Computed values

Within r2SCAN, a $\mathrm{Al_{Ge}}$ center in stannite CdCu$_2$GeSe$_4$ (substitution level 1/4) is found to have a lattice parameter along the a axis of 5.750 Å, a c lattice constant of 11.15 Å, an average of the 4 shortest interatomic distances from the doping site of 2.396 Å and a ΔV/V (per-atom volumes) of -0.183 %.
The (001) surface of Hf4TiN5 in I4/m (4.5 Å film) was studied in HSE06, where its work function Φ equals 2.64 eV.
A neutral $\mathrm{V_{O}}$ center (next to 1 Cd, 1 Sn and 2 Zn) in Sn$_2$Zn$_3$CdO$_8$ in R$\bar{3}$m (calculated in a cell of 28 atoms) was studied in SOGGA11, where its calculated maximum bandgap in the neighbourhood of the Fermi energy equals 0.766 eV and its calculated energy separation between the highest filled and lowest empty states equals 0.766 eV.
Ga substituting for Ru in Ru2B3 in P63/mmc (25% Ga) was studied in PBEsol, where its DOS within ~0.4 eV of E$_F$ equals 0.454 states/eV per atom.
A $\mathrm{Cl_{O}}$ center (site 1 of 2) in ferroelectric CsH$_2$AsO$_4$ (substitution level 1/16) was studied in LDA, where its calculated maximum bandgap in the neighbourhood of the Fermi energy equals 2.134 eV and its calculated energy separation between the highest filled and lowest empty states equals 0.400 eV.
A neutral $\mathrm{V_{Al}}$ center (site 1 of 3) in Al$_3$Ga$_4$InN$_8$ in P3m1 (calculated in a cell of 48 atoms) was studied in r²SCAN+rVV10, where its net μ$_{spin}$ per cell equals 3 Bohr magnetons and its largest on-site spin moment equals 0.492 Bohr magnetons.
Within MS-PBEl, cubic double perovskite NbAlSr$_2$O$_6$ is found to have a calculated maximum bandgap in the neighbourhood of the Fermi energy of 3.307 eV and a calculated energy separation between the highest filled and lowest empty states of 3.307 eV.
Within HSE03, the (110) surface of NiY$_2$F$_8$ in C2/m (11.0 Å thick) is found to have a conduction band minimum below the vacuum level of 1.75 eV.
Within HSE06, Au substituting for Pd (next to 8 Pd and 4 W) in WPd7 in I4/mmm (1 in 28) (remark: doubtful: it includes the strain energy of another functional's geometry) is found to have a substitutional energy of 0.92 eV.
Within r2SCAN, a neutral $\mathrm{P_{Ga}}$ center (site 3 of 4) in Al$_4$Ga$_4$N$_7$P in Cm (32-atom supercell, referenced to the pure elements) is found to have a ΔE$_f$ of 3.59 eV.
Within PBEsol+DMFT, the (100) surface of HfMn4P2 in P42/mnm (10.1 Å film) is found to have a calculated band gap of 0.00 eV.
The (010) surface of Sn$_2$AgNi$_3$Sb in Cm (10.3 Å thick) was studied in HSE06 (remark: doubtful: it includes the strain energy of another functional's geometry), where its γ$_{surf}$ equals 1.01 J/m².